When the point defect Os_Si in 4H-SiC in P63mc, No. 186 (4H polytype, charge +1, spin 1/2, on the quasi-cubic site of Si, about Cs symmetry, nucleus: Si with 4 C at 1.87 to 1.90 Å, 3.14 Å from the atom with the most spin, mean of 2 alike) is calculated with DD-PBE0 on HSE06 geometries (remark: the isotropic part lacks core polarization), the A_iso(²⁹Si) is -24.9 MHz and the ²⁹Si anisotropic HFCC A_aniso (A∥ = A_iso + 2A_aniso) is -3.45 MHz.